Calculated properties

B2InNSb2 (space group Cm, #8) was studied in r²SCAN, where its mean distance from the B site to its first shell of neighbours equals 1.541 Å.